Calculated properties

[rev-vdW-DF2//r2SCAN+rVV10] low-cristobalite SiO2(101) carrying 4.9 single silanol (≡Si–OH) sites per nm², etch step (*O)3HfF + HF(g) → (*O)2HfF2···*OH (HF adding across the Hf-O back bond; Hf in place of the reacting Si atom), 1.63 nm² cell (remark: r2SCAN+rVV10 missed its lab check on barriers; a lower path may exist): activation barrier (from the adsorbed state) = 0.39 eV, transition-state energy (relative to the separated reactants) = -0.44 eV, reverse barrier = 0.35 eV